Calculated properties

According to PBE0-D3(BJ) on r²SCAN+rVV10 geometries, the reaction Si-N + H2O → Si-OH + H-N of one molecule with one Si-N bond in a-Hf2Si2O5N2 (at one 1.69 Å bond picked as typical, with the attacked Si bonded to 3 O and 1 N, and the leaving N to 2 Si and 1 Hf at angles of 121° and 139° to the bond) (remark: a learned potential made the glass; the attacked bond doesn't fully break) has a calculated gap of the cell at Γ (at the transition state) of 5.30 eV and a calculated gap of the cell at Γ (in the product) of 5.24 eV.
At the PBEsol level, P42/nmc Hf0.5Zr0.5O2 containing 6.25 cation% Al, 3.12 cation% Ce and compensating vacancies on 1.56% of O sites (zero external stress, random alloy modelled by one Zr15Hf14Al2CeO63 SQS) (remark: not checked against measurements; the tetragonal cell is distorted, and is tetragonal only on average) shows a calculated band gap (counting any defect levels) of 2.15 eV.
At the ωB97M-V/SMD//B3LYP-D4 with no outer waters level, aqueous [Ir(OH)3(H2O)3]⁺ (octahedral, doublet) shows a lowest Wiberg bond order from Ir to hydroxide of 0.62, a highest Wiberg bond order from Ir to hydroxide of 0.75, a lowest Wiberg bond order from Ir to water of 0.28 and a highest Wiberg bond order from Ir to water of 0.39.
At the harmonic transition-state theory on RPBE//rev-vdW-DF2 level, the reaction Mo(CH2CHCH2)(Cp)* → Mo(CH2CHCH2)* + (Cp)* on Mo(321) (remark: the barrier may be too low, as DFT didn't follow the whole path; the barrier may be far too high, as the path may not begin at the reactant's lowest pose) shows a log10 of the forward rate constant in s⁻¹ (200 °C) of 8.3, a log10 of the forward rate constant in s⁻¹ (300 °C) of 9.3, a log10 of the forward rate constant in s⁻¹ (400 °C) of 10.0 and a log10 of the backward rate constant in s⁻¹ (300 °C, per site at unit coverages) of 2.1.
According to r2SCAN, GaAs (F-43m) (under a constant hydrostatic tension of 2 GPa, in tension along [111], other stresses relaxed, stress and strain counted from the hydrostatic state) has a transverse strain (perpendicular to the load and to [1-10], at 1% tensile strain) of -0.1 %, a transverse strain (perpendicular to the load and to [1-10], at 2.5% tensile strain) of -0.3 %, a transverse strain (perpendicular to the load and to [1-10], at 5% tensile strain) of -0.6 %, a transverse strain (perpendicular to the load and to [1-10], at 7.5% tensile strain) of -0.8 %, a transverse strain (perpendicular to the load and to [1-10], at 10% tensile strain) of -0.9 % and a transverse strain (perpendicular to the load and to [1-10], at 12.5% tensile strain) of -1.0 %.
At the r²SCAN+rVV10 level, the etch step (*O)3Si(OH) + H2O(g) → (*O)2Si(OH)2 + *OH (H2O breaking the Si-O back bond, with a neighbouring group of the surface as the proton's relay) on amorphous SiO2 surface bearing 4.1 OH per square nanometer (surface Si with pre-reaction bonds to O of 1.59, 1.62, 1.64 and 1.65 Å, of which the 1.65 Å one breaks, lateral cell area 1.45 nm²) (remark: one patch of a glass that a learned potential made; one site of one small amorphous model; the surface is metastable, as it has a lower form) shows a Si-O distance at the transition state (a bond that the reaction forms) of 1.78 Å, a O-H distance at the transition state (a bond that the reaction forms, shorter of two) of 1.06 Å, a O-H distance at the transition state (a bond that the reaction forms, longer of two) of 1.21 Å, a O-H distance at the transition state (a bond that the reaction breaks, shorter of two) of 1.25 Å, a O-H distance at the transition state (a bond that the reaction breaks, longer of two) of 1.42 Å and a Si-O distance at the transition state (a bond that the reaction breaks) of 1.92 Å.
At the RPBE//rev-vdW-DF2 level, the reaction SiHI* → SiI* + H* on Si-terminated tetragonal MoSi2(112) (remark: not checked against measurements; the surface itself rearranges) shows a reaction energy (each species adsorbed separately) of -0.25 eV.
According to LAK ΔSCF on r²SCAN geometries, an O atom (of a hydroxyl; neighbours Ga at 1.89 Å (which has 5 O), In at 2.09 Å (5 O); H at 1.013 Å; 1.01 Å from the defect) at an O vacancy holding two H (charge +2; as one H on metal and a hydroxyl; the missing O was bonded to 2 In and 1 Zn; nearest metals In at 2.0 Å, In at 2.3 Å, Zn at 2.7 Å, Ga at 3.4 Å and Ga at 3.6 Å) in amorphous InGaZnO4 (remark: a learned potential made the glass; the structure isn't a minimum in HSE06; without the cell's charged background, about 0.2 eV higher per unit of positive charge) has a core-level O 1s binding-energy shift (relative to its element's mean in the defect-free film) of 1.18 eV.
At the r²SCAN+rVV10 level, a free-standing (010) film of 6 cation layers cut from monoclinic (P21/c) ZrO2 (1×2 cell, bare) (remark: not checked against measurements) shows a mean bond length in cation layer 1 (counted from the surface, mean of both faces) of 2.092 Å, a mean bond length in cation layer 2 (counted from the surface, mean of both faces) of 2.145 Å and a mean bond length in cation layer 3 (counted from the surface, mean of both faces) of 2.136 Å.
According to r2SCAN, an interstitial Cu atom (Cu(i)) in hafnium carbide (Fm-3m) has a Bader charge of Cu of 0.09 e, a magnetic moment of Cu of 0.0 μB, a relaxation volume of 16.1 Å³, a shortest Cu-C distance of 2.04 Å and a shortest Cu-Hf distance of 2.29 Å.
At the rev-vdW-DF2 level, *TiBr4 + *AlH2 → *AlH2Br + *TiBr3 on Al-terminated Al3Ti(110) (remark: this method puts whole depositions too far uphill; the program warned about an electronic state) shows a reaction energy (each species adsorbed separately) of -0.06 eV.
At the PBEsol on r²SCAN+rVV10 geometries level, a shorted capacitor of wurtzite Al0.67Sc0.33N (0001) on Ti-ended TiN(111) and under Al(111) (8 cation planes thick, ordered alloy with zigzag chains of the rarer cation, rock-salt TiN and fcc Al strained to fit the film, abrupt single-domain model, polarized toward the top interface) (remark: not checked against measurements; the bottom electrode is strained by up to 5.6%) shows an out-of-plane electric field in the film (negative if it opposes the polarization) of 2.1 MV/cm.